Calculated properties

| formula | symmetry | system | method | remark | result |
|---|---|---|---|---|---|
| PdS2 | Pnnm | biaxial ε∥ = +1.2%, (100) plane | SevenNet-l3i5 (machine-learned potential) | - | elastic strain energy 2.120 meV per atom; average of the two in-plane principal stresses (tension taken as positive) 1.550 GPa |
| stannite SnHgCu2Se4 | - | biaxial ε∥ = +1%, (001) plane | PET-OMat-S (machine-learned potential) | - | elastic strain energy 0.803 meV per atom; average of the two in-plane principal stresses (tension taken as positive) 0.501 GPa |
| TaLaN2O | Fmmm | biaxially strained by +1.5% in the (100) plane, cell otherwise fixed | PET-OMAD-S (machine-learned potential) | - | elastic strain energy 8.963 meV per atom; average of the two in-plane principal stresses (tension taken as positive) 7.043 GPa |
| ordered MoSe0.25Te1.75 | P3m1 | biaxially strained by -3.6% in the (0001) plane, cell otherwise fixed | r2SCAN+rVV10 | - | elastic strain energy 37.49 meV per atom; average of the two in-plane principal stresses (tension taken as positive) -7.029 GPa |
| NiRu5W2 | Amm2 | biaxial ε∥ = -1%, (001) plane | PET-MAD-S 1.6 (machine-learned potential) | - | elastic strain energy 4.198 meV per atom; average of the two in-plane principal stresses (tension taken as positive) -5.054 GPa |
| Ti2ZrBa3O9 | Amm2 | biaxial ε∥ = +0.5%, (001) plane | GGA-PBEsol | - | elastic strain energy 0.581 meV per atom; average of the two in-plane principal stresses (tension taken as positive) 1.699 GPa |
| AlCd4Hf5 | P4/mmm | biaxial ε∥ = +1%, (001) plane | r²SCAN | doubtful | elastic strain energy 1.193 meV per atom |
| V2O5 | Pbam | +1.5% shear deformation between [010] and [001] | PET-OMAD-S (machine-learned potential) | - | elastic strain energy 0.336 meV per atom; shear stress σs 0.498 GPa |